First-principles data

DFT (PBEsol) run on WAlSe4 (Cmmm) finished: lowest optical-branch frequency at the BZ center (negative for an imaginary mode) = -97.16 cm⁻¹
DFT-LDA run on CuAl2-type Mo2B finished: density of states within about 0.2 eV of the Fermi energy = 0.720 states/eV per atom
r2SCAN meta-GGA run on ordered In0.4Ga0.6P0.8Sb0.2 (No. 8) finished: length of lattice vector a = 13.40 Å, unit cell dimension b = 4.076 Å, lattice parameter c = 9.979 Å, volumetric mass density = 4.763 g/cm^3, average nearest-neighbor distance ⟨dNN⟩ = 2.426 Å, conventional unit cell angle β = 118.9 degrees
DFT (PBEsol) run on Zn6AgTa (No. 123) finished: density of states within about 0.2 eV of the Fermi energy = 0.378 states/eV per atom